Computed values

## wurtzite GaN [P63mc], B on Ga's site next to B on Ga's site, charge +1, C1 symmetry, local vibrational mode: the 6th highest of 13 found about its light atoms
r²SCAN results
remark: further local modes may be missing; may lie within the host's longitudinal optical band
fractional contribution to the kinetic energy of the mode from one nitrogen atom located 1.60 Å from the defect boron: 0.02
tilt of the oscillation direction away from the c-axis for the defect's boron with the smaller separation from its nearest nitrogen: 73 °

## SiH2I2 adsorbed on Ru/Si-terminated CsCl-type RuSi(110) precovered with 3.1 PF3 per nm², 0.97 nm² cell
r2SCAN+rVV10//rev-vdW-DF2 results
remark: the same calculation in rev-vdW-DF2 missed its lab check on clean surfaces; it may split as it lands
adsorption energy (negative values indicate binding): -0.99 eV
change in adsorbate binding energy from the clean surface (positive = weakened, negative = strengthened): 1.09 eV

## amorphous In-Ga-Zn oxide (In:Ga:Zn = 10:1:1), O atom (bonded to 3 In and 1 Zn; 3.13 Å from the defect) at an O vacancy holding one H (charge +1; as H on metal; the missing O was bonded to 2 In and 1 Ga; nearest metals Ga at 2.0 Å, In at 2.3 Å, In at 2.7 Å, Zn at 3.7 Å and Ga at 3.8 Å)
LAK on r2SCAN geometries results
remark: such values missed their lab check; a learned potential made the glass; the sign means little, as η is near 1
¹⁷O quadrupolar coupling constant C_Q: 2.62 MHz

## β-Si3N4(10-10) with 4.5 NH2 and 4.5 NH per nm², etch step (*N)2SiF2 + H2O(g) → (*N)SiF2(OH) + *NH (H2O breaking the Si-N back bond; once the site has reacted with 1 HF), 1.32 nm² cell
transition-state theory on HSE06-D3(BJ)//r2SCAN+rVV10 with a CCSD(T) cluster correction results
remark: r2SCAN+rVV10 missed its lab check on barriers; a lower path may exist
log10 of the elementary-step rate per free surface site in s⁻¹ from the gas at p = 1 Torr and T = 250 °C: -12.8
log10 of the elementary-step rate per free surface site in s⁻¹ from the gas at p = 1 Torr and T = 600 °C: -6.9
log10 of the rate constant in s⁻¹ for reaction from the adsorbed state at 25 °C: -23.8
log10 of the rate constant in s⁻¹ for reaction from the adsorbed state at 250 °C: -8.6
log10 of the rate constant in s⁻¹ for reaction from the adsorbed state at 600 °C: -0.6

## a free-standing (100) film of 6 cation layers cut from β (C2/m) Ga2O3, indexed on a 12.2 × 3.0 × 5.8 Å cell, 2×1 cell, with 5 H2O taken up on each face per 35 Å² cell
r2SCAN+rVV10 results
remark: not checked against measurements; some molecules are loosely bound and turn easily; sensitive to the arrangement of H
mean Bader charge of H2O bound to no cations (at the face with the lower vacuum level): 0.00 e
average bond length of H<sub>2</sub>O bonded to 1 cation on the surface with the lower vacuum level: 2.04 angstrom
average net Bader charge of H<sub>2</sub>O with 1 cation neighbor at the lower-vacuum-level surface: 0.01 e

## rhombohedral LaAlO<sub>3</sub> [R-3c], Ca<sub>La</sub>-H<sub>i</sub>, in its lowest form at each charge
DD-r2SCAN results
remark: rough, as the host's stress is far from linear; the supercell may bias an open shell's anisotropy; not checked against measurements
biaxial strain coefficient of the formation energy ((001) plane, tensile strain positive) in charge state +1, Fermi energy at the valence-band maximum: -53 meV/%
rate of change of the formation energy with uniaxial-stress tensile strain along [100], q = +1, Fermi energy at the valence band edge, lowest value over orientations: -48 meV/%
max ∂E<sub>form</sub>/∂ε for [100] uniaxial stress, tension positive, maximum taken over orientations, charge state q = +1, ε<sub>F</sub> = VBM: 20 meV/%

## bare Si(100) in the p(2×2) buckled-dimer reconstruction, C atom (in C9H24HfN3; bonded to 3 H and N; one of 3 alike) of the adsorbed product of the step Hf(NEtMe)4 → Hf(NEtMe)3* + NEtMe*, coverage 0.85 per nm²
HSE06 ΔSCF on r2SCAN+rVV10 geometries results
remark: not checked against measurements; the product may have lower forms
carbon 1s core-electron binding-energy shift relative to C bonded to 3 H and N in gaseous Hf(NEtMe)4, averaged over 4 such atoms: 0.17 eV

## HfOF<sub>2</sub> in the amorphous phase, reaction Hf(acac)2* + F* + Sn(acac)2(g) → Hf(acac)3* + SnF(acac)(g) at a top Hf atom (originally bonded to 6 F), 1.39 nm² cell
r2SCAN+rVV10 results
remark: not checked against measurements; a state may be metastable; crowded by its periodic images; one site of one small amorphous model
ΔE of ligand uptake: -0.43 eV

## aqueous-phase Si–H scission of SiH(OH)<sub>2</sub>-H by HF, 3 further explicit waters, etchant at 1 mol/L, associative path
B3LYP-D4/C-PCM results
remark: this method missed its lab check
Gibbs free energy increase at 25 °C between the two points that define the ωB97M-V barrier: 74.4 kJ mol⁻¹

## atomic Zn adsorbed on Ru(0001) precovered with 15.7 Zn per nm², 1.59 nm² cell
RPBE//rev-vdW-DF2 results
remark: the same calculation in rev-vdW-DF2 missed its lab check on clean surfaces
adsorption energy (negative values indicate binding): -0.16 eV

## bare WC(0001), ending in W, ordered monolayer of the amine C18H39N (R-NH2 → RNH2*, R = octadecyl), 3.9 molecules per nm², 2 per cell
BEEF-vdW on rev-vdW-DF2 geometries results
remark: not checked against measurements
energy change per molecule on reaction of the gas with the uncoated surface (negative if energy is released): -1.86 eV
substrate workfunction (WF) before SAM deposition: 5.11 eV

## amorphous oxide of In and Zn in the atomic ratio 1:1, Zn atom (neighbours O at 1.88, 1.90 and 1.95 Å; nearest metal In at 3.02 Å; 4.5 Å from the defect) at an O vacancy holding one H (charge 0; as H on metal; the missing O was bonded to 3 In; nearest metals In at 2.0 Å, In at 2.3 Å, Zn at 2.8 Å, In at 2.8 Å and Zn at 3.2 Å)
HSE06 on r2SCAN geometries results
remark: not checked against measurements; a learned potential made the glass; it may ionize in a larger cell; the isotropic part lacks core polarization; this form is never the stable one in HSE06
isotropic ⁶⁷Zn hyperfine coupling constant: 39.8 MHz
⁶⁷Zn hyperfine tensor eigenvalue closest to zero: 33.3 MHz
principal ⁶⁷Zn HFCC (middle in magnitude): 36.0 MHz
⁶⁷Zn HFC tensor principal value of greatest magnitude: 50.2 MHz

## amorphous In-Ga-Zn-O (In:Ga:Zn = 3:2:1), Zn atom (bonded to 3 O; to 4 O without the defect; 2.47 Å from the defect) at an O vacancy (charge 0; the missing O was bonded to 1 Ga and 3 Zn; nearest metals Zn at 1.6 Å, Ga at 1.7 Å, Zn at 2.3 Å, Zn at 2.5 Å and In at 3.2 Å)
r²SCAN results
remark: such values missed their lab check; a learned potential made the glass
⁶⁷Zn NMR quadrupolar coupling parameter C_Q: 55.7 MHz
EFG asymmetry parameter η: 0.23

## the gas-phase ligand exchange Al(CH3)2Cl + SiH2I2 → Al(CH3)2I + SiH2ClI
CCSD(T)//ωB97X-D3(BJ) results
remark: not checked against measurements; its basis overbinds saddles with such heavy atoms, so the barrier is probably too low
H(TS) − H(separated reactants) at 298 K on the singlet (S = 0) surface: 44.4 kJ mol⁻¹

## HfO<sub>2</sub> [Pca2<sub>1</sub>], F<sub>O</sub>-Sr<sub>Hf</sub>, in its lowest form at each charge
HSE06 results
remark: not checked against measurements
ΔE^f (q = -3, E<sub>F</sub> = E<sub>v</sub>, hydrostatic, ΔV/V<sub>0</sub> = -1.5%): 341 meV
ΔE^f (q = -3, E<sub>F</sub> = E<sub>v</sub>, hydrostatic, ΔV/V<sub>0</sub> = +1.5%): -330 meV
change in defect formation energy at -2% biaxial strain in the (001) plane for charge state -3, with the Fermi level at the VBM: 330 meV
change in defect formation energy at +2% biaxial strain in the (001) plane for charge state -3, with the Fermi level at the VBM: -460 meV
change in defect formation energy at -1% strain under uniaxial stress along [100], charge state -3, Fermi level at the VBM: 24 meV
change in defect formation energy at +1% strain under uniaxial stress along [100], charge state -3, Fermi level at the VBM: -34 meV

## WF6 adsorbed on chlorinated α-Al2O3(0001), with 5.1 terminal Cl and 5.1 bridging OH per nm², coverage 0.73 per nm², reacted: WF6Cl (with Cl from the surface, on Al)
r2SCAN+rVV10 results
remark: not checked against measurements; other products may be lower
adsorption energy with surface reaction, referenced to the gas-phase molecule (exothermic negative): -0.57 eV

## [Hf(C<sub>6</sub>H<sub>8</sub>N<sub>3</sub>O<sub>2</sub>)(OH)<sub>3</sub>(H<sub>2</sub>O)] in water, capped octahedral, singlet, ligand bound by 1 amine N, 1 carboxyl O and 1 ring N, protonated at ring N; ligand, in any protonation state: L-histidinate
B3LYP-D4/C-PCM with no outer waters results
Hf–O(carboxyl) distance: 2.223 angstrom
d(Hf–N_amine): 2.388 angstrom
Hf–N(ring) bond length: 2.393 angstrom
shortest distance from Hf to a coordinated hydroxide oxygen: 2.045 angstrom
longest Hf–O(hydroxide) bond length: 2.054 angstrom
d(Hf–OH2): 2.393 angstrom

## the reaction Al(C2H5)2(acac)* → Al(C2H5)(acac)* + C2H5* on Al/Ru-terminated RuAl(110), acac: acetylacetonate
RPBE//rev-vdW-DF2 results
remark: this method puts whole depositions too far uphill
energy change of the surface reaction, each species adsorbed on its own: -0.22 eV

## GaAs, Be<sub>Ga</sub>-O<sub>As</sub>, charge 0, atom: As with 1 Be at 2.21 Å and 3 Ga at 2.45 to 2.46 Å, 2.2 Å from the defect
r2SCAN ΔSCF results
remark: such values missed their lab check; one k-point can split like atoms by about 0.3 eV
As 3d core-level shift (CLS) referenced to the ideal bulk crystal: -0.17 eV
initial-state As 3d binding-energy shift with respect to the pristine crystal: -0.24 eV
ΔE<sub>B</sub>(As 3d) due to final-state effects (vs. the pristine host): 0.07 eV

## hexagonal La<sub>2</sub>O<sub>3</sub>, Sn<sub>La</sub> defect, net spin 0 μB at charge +1 and 1 μB at charge 0, in a metastable form at charge +1
HSE06 + one-dimensional multiphonon theory results
remark: one charge is never the lowest (negative U); other routes probably dominate; such values missed their lab check badly, and real capture can be far faster
electron capture cross-section σ<sub>n</sub> at 300 K via direct multiphonon emission, defect charge q = +1 before capture: 4.5e-18 cm²
electron capture cross-section σ<sub>n</sub> at 150 K via direct multiphonon emission, defect charge q = +1 before capture: 1.6e-18 cm²
electron capture cross-section σ<sub>n</sub> at 450 K via direct multiphonon emission, defect charge q = +1 before capture: 9.3e-18 cm²
direct multiphonon rate coefficient for electron capture at T = 300 K into the defect with initial charge q = +1: 5.1e-11 cm³/s
E<sub>a</sub> of the electron capture cross section around 300 K, defect initially in charge state +1: 0.05 eV

## W(110)/m-HfO<sub>2</sub>(010)/W(110) (+5.6 O/nm²), W atom (bonded to 1 O at 1.99 Å and 10 W at 2.64 to 3.28 Å; 2.3 Å from the defect's centre; in the electrode's outer plane) at an O vacancy (1.8 Å into the monoclinic HfO2(010) from the electrode's outer plane) in a stack
PBEsol ΔSCF on r2SCAN geometries results
remark: atoms' shifts narrowly missed their lab check; one small model of the interface
XPS binding-energy shift of W 4f from the same atom's defect-free value: -0.28 eV
W 4f binding-energy shift excluding final-state screening, vs. the same atom with no defect: -0.22 eV
W 4f chemical shift due to final-state effects, relative to the same atom in the defect-free system: -0.06 eV

## Pca2₁ HfO<sub>2</sub> with 12.5% Y on cation sites and compensating vacancies on 3.12% of O sites, dopants filling adjacent cation planes perpendicular to the b axis in turn, stress-free, Hf28Y4O62 cell
r2SCAN+rVV10 results
effective coordination number of Y: 6.5
average length of bonds to Y: 2.269 angstrom
effective coordination number of Hf: 6.6
average length of bonds to Hf: 2.127 angstrom
effective coordination number of O: 3.4
average length of bonds to O: 2.138 angstrom

## substitutional Ta on a Ti site at the C54 TiSi<sub>2</sub>(001)/Si-terminated 3C-SiC(111) coincidence interface, one solute atom per 0.59 nm², matched at 3:7 surface cells, rotated by 10.7°, SiC strained by 1.6% and 1%, with a the shortest axis and c the longest
RPBE results
remark: not checked against measurements; an idealized interface, with no sites tried inside the SiC
solute binding energy at the most stable site relative to a substitutional site in bulk TiSi<sub>2</sub>, negative if bound: 0.14 eV

## isolated Sb adatom on the 4H SiC(0001) surface in which each top Si atom carries a single H
transition-state theory on r2SCAN+rVV10 results
remark: this method missed its lab check on barriers; it may desorb before it hops; it has partly or wholly broken a bond of the surface
adatom hop rate per path along the easy diffusion direction at 25 °C: 1.5e-15 s⁻¹
adatom hop rate per path along the easy diffusion direction at 100 °C: 7.7e-10 s⁻¹
adatom hop rate per path along the easy diffusion direction at 250 °C: 0.0025 s⁻¹
adatom hop rate per path along the easy diffusion direction at 400 °C: 10 s⁻¹

## aqueous cleavage of the Si-O bond of Si(OH)2-O in the ring Si(OH)2O(SiH2O) (a cluster model of strained SiO2) by two HF, 3 further explicit waters, etchant at 1 mol/L, its parts already together, associative path
B3LYP-D4/C-PCM results
remark: this method missed its lab check
Gibbs free energy increase at 25 °C between the two points that define the ωB97M-V barrier: 33.2 kJ mol⁻¹

## the gas-phase protolysis Ga(C2H5)2Cl + HCl → Ga(C2H5)Cl2 + C2H6
PW6B95-D3(BJ)//ωB97X-D3(BJ) results
ΔH<sub>r</sub>(T = 298 K): -134.6 kJ mol⁻¹

## Cu(111) (clean surface), C atom (bonded to 3 H and O; one of 4 alike) of intact adsorbed Si(OMe)4, coverage 1.14 per nm²
RPBE ΔSCF on r2SCAN+rVV10 geometries results
remark: not checked against measurements; the hole is probably overscreened in this small cell
core-level C 1s binding-energy shift (relative to C bonded to 3 H and O in gaseous Si(OMe)4, after adding the adsorbate-free surface's work function): -0.56 eV

## Sn substituting for Al at the (112)[1-10] symmetric tilt grain boundary in θ-CuAl2, substituting for Al 1.1 Å from the boundary plane, one solute atom per 0.83 nm²
r²SCAN results
remark: not checked against measurements
energy of the segregated solute minus that of the solute on a substitutional site in bulk CuAl<sub>2</sub>: 0.13 eV

## DB_As (back bonds to two Ga) near the interface between Al<sub>2</sub>O<sub>3</sub> and (001)-oriented GaAs with As termination, 0.7 Å into the GaAs from interface 1, the upper As-terminated (001) face of GaAs against Al2O3, total charge -1, reaction: As-H + H in a bond of the channel → bare As + H2
HISS results
remark: one path at one site in one model; the bonds that change differ from those named; the H2 is bound to the site; an end point may not be fully relaxed; not checked against measurements
energy of the initial state relative to the neutral dangling bond alone, H2 in the gas and an electron at the conduction edge of GaAs: -1.92 eV

## bare Ge(100), with buckled dimers (p(2×2)), O atom (bonded to C; O-C 1.16 Å) of intact adsorbed dicobalt hexacarbonyl tert-butylacetylene, coverage 0.78 per nm²
PBEsol ΔSCF on r2SCAN+rVV10 geometries results
remark: its lab check passed, but had no case like this; partly dissociated, with a bond stretched by over 18%
O 1s core ionization energy (relative to the vacuum level of the surface with no adsorbate, calibrated using one experimental peak): 537.02 eV

## surface Si vacancy on Si-terminated LaSi<sub>2</sub>(101) (ThSi<sub>2</sub> structure), top atoms shifted to the lowest form found in the cut's own cell
RPBE results
remark: the same calculation in r2SCAN missed its lab check on pure metals' adatoms; a lower path may exist; this form of the face wouldn't be stable in equilibrium
activation energy for migration across [010]: 1.58 eV

## GaP, H<sub>i</sub> defect, net spin 1 μB at charge 0 and 0 μB at charge -1, in a metastable form at charge -1
HISS results
remark: one charge is never the lowest (negative U); such barriers missed their lab check, and real ones can be far lower
classical electron trapping barrier from configuration-coordinate potential energy curves, defect charge 0 before capture: 0.14 eV
Marcus barrier for conduction-band electron capture by the 0 charge state: 0.11 eV
hole capture barrier from Marcus theory (initial charge state -1): 2.28 eV